- Ti₆NO₂ [P-31m, #162]: GGA-PBEsol (remark: without LO-TO splitting) highest Γ-point phonon frequency 596 cm⁻¹
- LaYMg₄Cd₂ [P4/mmm, #123]: vdW-DF2 ΔE_f -0.15 eV atom⁻¹
- ZnTe [P6₄22, #181], Be_Zn, on 1 of 12 sublattice sites: HSE ΔE_sub 0.56 eV
- LiUN2 [I41/amd], (001) surface, 5.5 Å film: DFT-LDA magnetic moment per atom 0.25 μB/atom